Calculated properties

ordered Pt5Si0.5Ge0.5 in #2 by MACE-MPA-0 (machine-learned potential) -> lowest optical phonon at the zone centre (negative if imaginary) 38.60 cm⁻¹
Mn5Si in #65 by PET-OMat-S (machine-learned potential) -> lowest optical phonon at the zone centre (negative if imaginary) 153.8 cm⁻¹